Crystal & Space group & System & Theory & Remark & Result \\
\hline
amorphous In-Ga-Zn oxide (In:Ga:Zn = 1:2:1) & - & O atom (bonded to 1 In and 2 Ga; 2.83 Å from the defect) at an O vacancy holding two H (charge 0; as two H on metals; the missing O was bonded to 1 In, 2 Ga and 1 Zn; nearest metals Zn at 1.9 Å, Ga at 2.0 Å, In at 2.2 Å, Ga at 3.0 Å and Ga at 3.2 Å) & DFT-r2SCAN & not checked against measurements; a learned potential made the glass; includes a lasting rearrangement of the glass; with the core hole its sign may differ & initial-state O 1s core-level shift (CLS) from the mean O binding energy in the defect-free film -0.14 eV; initial-state ΔBE(O 1s) vs. the same atom without the defect 0.00 eV \\
amorphous InGaZnO_x (In/Ga/Zn molar ratio 1/3/6) & - & O atom (of a hydroxyl; neighbours Zn at 1.93 Å (which has 4 O), Zn at 1.98 Å (4 O); H at 0.980 Å; 0.98 Å from the defect) at interstitial H (charge -1; as a hydroxyl; nearest metals Zn at 2.4 Å, Zn at 2.5 Å, Zn at 2.6 Å, Ga at 2.6 Å and Zn at 3.0 Å) & r²SCAN ΔSCF & a learned potential made the glass; metals trap two of the electrons, and in HSE06 such forms are almost never as stable as charge +1; includes a lasting rearrangement of the glass; without the cell's charged background, about 0.2 eV higher per unit of positive charge & ΔBE(O 1s) relative to the O mean in the defect-free film 0.88 eV \\
non-crystalline Al$_{2}$O$_{3}$ with 7.2 surface OH groups per square nanometer & - & reaction Mo(CO)6 → Mo(CO)5* + CO at a full inhibitor layer of butylamine (bound by BuNH2 + OH* → C4H10N* + H2O; 3.6 per nm²), 1.11 nm² supercell & rev-vdW-DF2//r²SCAN+rVV10 & not checked against measurements; one patch of a glass that a learned potential made; the separated products may be too high; the slab has a lower form & reaction energy from the separated reactants to the separated products 0.94 eV \\
SrHgSn & No. 186 & r2SCAN lattice parameters and atomic positions & HSE06 + Boltzmann transport with a constant mean free path & not checked against measurements; its Fermi surface is small, so slight doping could change this greatly & three-axis-averaged transverse orbital Δρ/ρ(0) at Bℓ = 100 T nm (ℓ the mean free path) 8.3 %; three-axis-averaged transverse orbital Δρ/ρ(0) at Bℓ = 1000 T nm (ℓ the mean free path) 220 %; ordinary (orbital) longitudinal magnetoresistance averaged over three axes at a field–mean-free-path product of 100 T nm 2.7 %; ordinary (orbital) longitudinal magnetoresistance averaged over three axes at a field–mean-free-path product of 1000 T nm 25 % \\
the reaction Ru(dmbd)(CO)3* + O* → Ru(CH3C(CH)C(CH2)CH3)(CO)3* + OH* on Ru(0001) & - & dmbd: 2,3-dimethylbutadiene & RPBE//rev-vdW-DF2 & this method puts whole depositions too far uphill; a ligand is bound by another atom than usual & ΔE$_{r}$ (each adsorbed species calculated separately) 0.31 eV \\
pristine ($\bar{1}$11) facet of m-HfO$_{2}$ & - & C atom (bonded to 3 H and Ga; C-Ga 1.96 Å) of intact adsorbed GaMe3, at a coverage of 0.76/nm² & r²SCAN ΔSCF on r²SCAN+rVV10 geometries & its lab check passed, but had no case like this & C 1s XPS binding energy referred to the vacuum level of the surface before adsorption and calibrated to a single measured peak 288.36 eV \\
product complex of the gas-phase ligand exchange Nb(N(CH3)2)5 + AlH3 → NbH(N(CH3)2)4 + AlH2(N(CH3)2) & - & total electron spin 0 & r²SCAN-D4//ωB97X-D3(BJ) & not checked against measurements & ΔH(298 K) relative to separated reactants -158.5 kJ/mol \\
gaseous CrF3 & - & name: chromium trifluoride & binary-encounter-Bethe (BEB) theory on Hartree-Fock orbitals with an ωB97M-V threshold & not checked against measurements; Hartree-Fock's electronic state may differ from DFT's & total ionisation cross section σ$_{ion}$ for 12 eV electrons 0.00494 Å²; total ionisation cross section σ$_{ion}$ for 15 eV electrons 0.0605 Å²; total ionisation cross section σ$_{ion}$ for 20 eV electrons 0.483 Å²; total ionisation cross section σ$_{ion}$ for 30 eV electrons 2.17 Å²; total ionisation cross section σ$_{ion}$ for 50 eV electrons 4.07 Å²; total ionisation cross section σ$_{ion}$ for 70 eV electrons 4.96 Å² \\
a-Al$_{2}$O$_{3}$/($\bar{2}$01) β-Ga$_{2}$O$_{3}$ heterostructure & - & Ga atom (bonded to 1 H at 1.75 Å and 3 O at 1.79 to 1.83 Å; bonded to the added H; 0.5 Å into the β-Ga2O3 from the interface) at an O vacancy with added H (charge +1; 1.0 Å into the β-Ga2O3 from the interface) in a stack & r²SCAN ΔSCF on HSE06 geometries & atoms' shifts narrowly missed their lab check; one small model of the interface; the glass has partly ordered & core-level Ga 2p binding-energy shift (relative to the mean line inside the β-Ga2O3 without the defect) 0.67 eV \\
amorphous InGaZnO4 of low density (4.75 g/cm³) & - & O atom (bonded to 2 In and 1 Ga at 1.81 to 2.31 Å), defect-free, quenched sample 6 & DFT-r2SCAN & such values missed their lab check; a learned potential made the glass & ¹⁷O quadrupolar coupling constant C_Q -4.36 MHz; electric field gradient asymmetry parameter 0.85 \\
the gas-phase reaction Zr(MeCp)2Me(OMe) + H2O → Zr(MeCp)2(OH)(OMe) + CH4 & - & - & r²SCAN-D4//PBE0-D3(BJ) & not checked against measurements & ΔH$_{rxn}$ at 298 K -152.6 kJ/mol \\
3C-SiC & F-43m & W on C's site, charge +2, W relaxed off the site, no free-carrier scattering, 1e20 defects/cm³, 300 K, relaxation-time approximation & HSE06 (partly with r²SCAN force constants) + T-matrix and Boltzmann transport & the same calculation in r2SCAN missed its lab check on dopants that give free carriers; the defect's scattering is probably a little low; may not be converged in the phonon mesh; from a small supercell, whose images affect the defect strongly & frequency up to which the spectral thermal conductivity integrates to 50% of κ$_{lat}$ 2.1 THz; phonon mean free path Λ corresponding to a normalized cumulative thermal conductivity of 50% 670 nm \\
YAl$_{3}$N$_{4}$ & No. 8 & C replacing N (C$_{N}$), ordered alloy, Wyckoff position 2a, neighbors: 2 Al + 2 Y, mean distance 1.99 Å & DD-RSH-CAM & this method missed its lab check & (-/0) acceptor level above the valence band 2.63 eV; (-/0) acceptor level below the conduction band 1.63 eV \\
α-cristobalite SiO$_{2}$(101) with 4.9 Q3 silanols per nm² & - & etch step (*NH)2(*O)SiF + HF(g) → (*NH)(*O)SiF2···*NH2 (HF adding across the Si-N back bond; NH in place of two of the site's O neighbours), 1.63 nm² surface cell & r²SCAN+rVV10 & - & q$_{Bader}$(Si, reacting atom) at the TS 3.30 e; q$_{Bader}$(N, reacting atom) at the TS -1.87 e; q$_{Bader}$(F, reacting atom) at the TS -0.79 e; q$_{Bader}$(H, reacting atom) at the TS 0.60 e \\
Si2N2O & Cmc21 & vacancy of Si, charge +1, spin 1/2, about C1 symmetry, nucleus: N with 3 Si at 1.72 to 1.74 Å, 2.48 Å from the atom with the most spin & PBEsol on HSE06 geometries & the state is in doubt & a$_{iso}$(¹⁴N) 7.87 MHz; ¹⁴N anisotropic hyperfine constant b (A∥ = a + 2b) 13.1 MHz; ¹⁴N NQCC -0.64 MHz; atomic spin population (Voronoi partitioning) 0.252 electrons \\
the aqueous cleavage of the Si-N bond of Si(NH2)(OH)2-N(SiH3)2 (a cluster model of silicon nitride) by water & - & 3 further explicit waters, in pure water, associative path & ωB97M-V/SMD//B3LYP-D4 & this method missed its lab check; ωB97M-V's Si-N barriers are far below those from measured etch rates & ΔG‡(25 °C, largest rise from reactants or any earlier minimum) 64.9 kJ/mol; log10(k$_{Eyring}$/s⁻¹) per bond at 25 °C in pure water 1.4 \\
isolated neutral Al–La diatomic system & - & lowest potential curve found, separated-atom asymptote set to zero & scalar-relativistic PBE0 & not checked against measurements & potential energy of interaction with the atoms 0.25 Å apart 7720.9 eV; potential energy of interaction with the atoms 0.3 Å apart 5134.2 eV; potential energy of interaction with the atoms 0.35 Å apart 3509.2 eV; potential energy of interaction with the atoms 0.4 Å apart 2450.8 eV; potential energy of interaction with the atoms 0.45 Å apart 1767.1 eV; potential energy of interaction with the atoms 0.5 Å apart 1316.1 eV \\
a-In$_{2}$O$_{3}$ & - & O atom (neighbours In at 2.07 Å (which has 5 O), In at 2.11 Å (5 O), In at 2.14 Å (6 O)), quenched, defect-free, sample ID 3, 1 eV broadening applied, energy calibrant: measured ZnO peak & r²SCAN with a full core hole & not checked against measurements; a learned potential made the glass & O K-edge σ$_{abs}$ at peak 1 of 3 0.86 Mb; maximum cross-section σ$_{max}$ of O K-edge absorption peak 2 of 3 0.69 Mb; O K-edge XANES intensity at the top of peak 3 of 3 (as a cross section) 0.73 Mb \\
otherwise H-saturated Si(110) & - & reaction B2H6(g) → BH3* + BH3(g) (dissociative adsorption) at two bonded surface atoms (bare Si and bare Si), 1.25 nm² surface cell & HSE06-D3(BJ)//r²SCAN+rVV10 with a ωB97M-V cluster correction & not checked against measurements & adsorption energy prior to reaction, negative for binding -0.36 eV; reaction energy from separated reactants to separated products 0.18 eV \\
the reaction CCHCHC(O)CHC* + O* → CCHC(O)CHCC* + OH* on Mo(110) & - & - & RPBE//rev-vdW-DF2 & not checked against measurements & ΔE$_{r}$ (each adsorbed species calculated separately) 1.07 eV \\
C & No. 227 & substitutional Cd atom (Cd$_{C}$), net charge -2 per defect, number density 1 x 10^20/cm^3, scattering by free charge carriers excluded & r²SCAN + T-matrix and Boltzmann transport & this method missed its lab check on dopants that give free carriers & reduction in lattice thermal conductivity at 300 K 81 %; increase in inverse thermal conductivity at 300 K 1.8 m K/kW \\
gas-phase oxidative addition IrCp + SiH2Cl2 → Ir(SiH2Cl)CpCl & - & - & ωB97X-D3(BJ) & - & atomic charge of Ir in the first reactant from Hirshfeld population analysis 0.05 e; Si–Cl bond length (reacting bond, second reactant) 2.04 Å; MBO(Si–Cl) for the reacting bond in the second reactant 1.18; Hirshfeld atomic charge q(Si) in the second reactant 0.35 e \\
gas-phase protonolysis TS for Co(CH$_{2}$CHCH$_{2}$)(CO)$_{3}$ + CH$_{3}$OH → Co(CH$_{3}$O)(CO)$_{3}$ + CH$_{3}$CHCH$_{2}$ & - & on the triplet surface & ωB97X-D3(BJ) & - & forming H–C bond length 1.46 Å; Mayer bond index for the forming H-C bond 0.49 \\
polar orthorhombic (Pca21) Hf0.5Zr0.5O2 with Sn on 6.25% of the cation sites & - & stress-free, one quasi-random Hf15Zr15Sn2O64 cell & DFT (LDA) & not checked against measurements & lattice constant a 5.201 Å; cell length b 4.996 Å; unit-cell edge c 5.017 Å \\
Sc adatom on Al/Sc-terminated C15 Al2Sc(110) & - & unreconstructed surface, lowest-energy termination & PBEsol + transition-state theory with an assumed prefactor & the same calculation in r2SCAN missed its lab check on pure metals' adatoms; its lowest form is Sc on Al's site plus Al adatom; no saddle was resolved above the path's highest minimum; the saddle point is unconfirmed; uses lower magnetic states in which it wasn't relaxed; this ideal face wouldn't be stable in equilibrium & log₁₀(D$_{∥}$ / cm² s⁻¹) of the defect at 300 °C, parallel to [$\bar{1}$10] -17.4; log10 of the mass-transfer surface diffusivity δ$_{s}$·D$_{s}$ in cm^3/s along [$\bar{1}$10] at 100 °C, stoichiometric composition -42.4; log10 of the mass-transfer surface diffusivity δ$_{s}$·D$_{s}$ in cm^3/s along [$\bar{1}$10] at 300 °C, stoichiometric composition -30.7; log10 of the mass-transfer surface diffusivity δ$_{s}$·D$_{s}$ in cm^3/s along [$\bar{1}$10] at 400 °C, stoichiometric composition -27.5 \\
wurtzite ZnO & - & interstitial Li atom (Li$_{i}$), in the q = +1 charge state & DFT-r2SCAN & such values missed their lab check, which had only other elements & initial-state Zn 2p core-level binding-energy shift relative to the perfect crystal, averaged over 3 atoms 2.4 Å from the defect center 0.81 eV; initial-state Zn 2p core-level binding-energy shift relative to the perfect crystal, averaged over 3 atoms 2.5 Å from the defect center 0.72 eV \\
W_Se in freestanding 1L WSe$_{2}$ (2H phase, biaxial strain ε = −2%) & - & - & dielectric-dependent range-separated hybrid r²SCAN & - & stable defect charge q (E$_{F}$ = midgap) 0.00 e; most positive stable charge state 1 e; q$_{min}$ (stable charge states) -1 e \\
amorphous ternary oxide containing indium and gallium in a mole ratio of 1 to 1 & - & In atom (with a share of the trapped electrons; neighbours O at 2.10, 2.15, 2.19 and 2.30 Å; nearest metal In at 2.91 Å; 2.0 Å from the defect) at an O vacancy holding one H (charge -1; as H on metal; the missing O was bonded to 3 In and 1 Ga; nearest metals In at 2.0 Å, Ga at 2.1 Å, In at 2.2 Å, In at 2.4 Å and Ga at 3.2 Å) & r²SCAN ΔSCF & not checked against measurements; a learned potential made the glass; it may ionize in a larger cell; metals trap two of the electrons, and in HSE06 such forms are almost never as stable as charge +1; without the cell's charged background, about 0.2 eV higher per unit of positive charge & ΔBE(In 3d) relative to the In mean in the defect-free film -1.03 eV \\
Mo segregated at the Σ3 (112)[1$\bar{1}$0] symmetric tilt grain boundary in fcc Rh & - & replacing rhodium 0.5 Å from the grain-boundary plane, one solute atom for every 0.71 nm² & DFT-r2SCAN & this method missed its lab check & energy change on moving the solute from a substitutional site in bulk Rh to the segregation site 0.19 eV \\
the aqueous reaction Si(OH)3(CH3) + H2O → CH4 + Si(OH)4 & - & undissociated molecules at 1 mol/L in pure water, no explicit solvent & DLPNO-CCSD(T)/CBS//B3LYP-D4 plus ωB97M-V/SMD solvation & checked against only a few measurements & Gibbs free energy of reaction at 25 °C -100.1 kJ/mol \\
the transition state of the gas-phase ligand exchange MoF6 + TiCl4 → MoClF5 + TiCl3F & - & singlet path, step 1 of 2 & ωB97X-V & - & interatomic distance R(Mo-F) for the bond cleaved during the reaction 1.95 Å; Mayer bond order of the Mo–F bond broken in the reaction 0.59; interatomic distance R(Ti-Cl) for the bond cleaved during the reaction 2.29 Å; Mayer bond order of the Ti–Cl bond broken in the reaction 0.82; Mo-Cl internuclear distance for the bond formed in going from reactants to products 2.85 Å; MBO(Mo–Cl) for the bond formed during the reaction 0.47 \\
monoclinic P21/c Hf$_{0.5}$Zr$_{0.5}$O$_{2}$ with 6.25% cation-site Eu doping and 1.56% of O sites vacant for charge compensation & - & stress-free, Hf$_{15}$Zr$_{15}$Eu$_{2}$O$_{63}$ SQS supercell, one configuration & DFT-HSE06 & not checked against measurements & mean high-frequency relative permittivity 4.33 \\